Computed values

When Mg3CdSnSiO8 [R3m] is calculated with PBE (remark: doubtful: it includes the strain energy of another functional's geometry), the mixing enthalpy with respect to F4̄3m Mg₄SnSiO₈ and F4̄3m Cd₄SnSiO₈ is 34.25 meV per atom.